DFT results

## Mo2GaC MAX phase [P63/mmc]
r2SCAN+SOC results
density of states within about 0.4 eV of the Fermi level: 0.556 states/eV per atom

## Ca2CuO3 [Immm], oxygen-site sulfur (next to 2 Cu), sublattice concentration 1/15
HSE06 results
density of states within about 0.4 eV of the Fermi level: 0.103 states/eV per atom

## δ-Al3Ni2 [P-3m1]
mBEEF results
density of states within about 0.4 eV of the Fermi level: 0.268 states/eV per atom

## Ni5SiSe2 [I4/mmm]
r2SCAN-L results
density of states within about 0.4 eV of the Fermi level: 0.579 states/eV per atom

## Zr2ZnN [Cmcm]
HSE06 results
density of states within about 0.4 eV of the Fermi level: 0.349 states/eV per atom

## Zr3Ta4C7 [P1]
HSE06 results
density of states within about 0.4 eV of the Fermi level: 0.221 states/eV per atom

## Ru2ZnAl3 [P4/mmm], zinc-site silver, sublattice concentration 1/4
HSE06 results
remark: doubtful
density of states within about 0.4 eV of the Fermi level: 0.208 states/eV per atom

## Ir2Al3 [P-3m1], neutral missing iridium atom, 45-site supercell
optB88-vdW results
density of states within about 0.4 eV of the Fermi level: 0.458 states/eV per atom

## FeNi2 [P-3m1], nickel-site manganese, sublattice concentration 1/18
r²SCAN results
density of states within about 0.4 eV of the Fermi level: 0.825 states/eV per atom
spin polarisation near the Fermi level: -65.33 %
net spin moment of the cell: 41.27 μB
largest spin moment on one atom: 3.592 μB

## 2H-NbS2
rVV10 results
remark: doubtful: the cells may differ in a second way, such as a distortion that only some of them made, so their differences needn't come from the stated change
density of states within about 0.4 eV of the Fermi level: 0.732 states/eV per atom

## Mo7RuN8 [P3m1], neutral missing molybdenum atom (site 1 of 3), 32-site supercell
GGA-PBEsol results
density of states within about 0.4 eV of the Fermi level: 0.408 states/eV per atom

## Mg3Sc2Au2Zn [P-4m2], neutral missing scandium atom, 32-site supercell
HSE06 results
density of states within about 0.4 eV of the Fermi level: 0.452 states/eV per atom

## ikunolite (Bi4S3), sulfur-site selenium (6-fold site), sublattice concentration 1/12
r²SCAN results
density of states within about 0.4 eV of the Fermi level: 0.174 states/eV per atom

## Pd2Au2Bi [P4/mbm]
optB88-vdW results
density of states within about 0.4 eV of the Fermi level: 0.437 states/eV per atom

## bcc W, bismuth on a lattice site, sublattice concentration 1/32
revTPSS results
density of states within about 0.4 eV of the Fermi level: 0.489 states/eV per atom

## HfTa3C3 [R3m]
BEEF-vdW results
density of states within about 0.4 eV of the Fermi level: 0.411 states/eV per atom